DFT results

formula & system & theory & remark & ¹¹⁵In C_Q [MHz] & EFG asymmetry parameter η \\
\hline
amorphous In-Ga-Zn-O (In:Ga:Zn = 2:1:2) & In atom (with a share of the trapped electrons; neighbours O at 2.20, 2.21, 2.28, 2.36 and 2.38 Å; nearest metal In at 2.85 Å; 2.12 Å from the defect) at an O vacancy holding one H (charge -1; as H on metal; the missing O was bonded to 2 In and 2 Zn; nearest metals In at 2.0 Å, Zn at 2.0 Å, In at 2.1 Å, Zn at 2.3 Å and Ga at 3.4 Å) & LAK on r²SCAN geometries & such values missed their lab check, which had only other elements; a learned potential made the glass; it may ionize in a larger cell; metals trap two of the electrons, and in HSE06 such forms are almost never as stable as charge +1 & -259 & 0.77 \\